compound; space group; functional; theoretical band gap [eV]
Ga2SbOCl7; P2_1/m; HSE06; 5.00
CdScF5; C2/c; HSE06; 7.22
K2ZnHfO4; I-4; HSE06; 4.68
BiRhS; P2_13; HSE06; 0.94